Calculations on CGe₂Si₂Ta (space group P3m1) with AM05 yield a volume of 15.3 Å³/atom.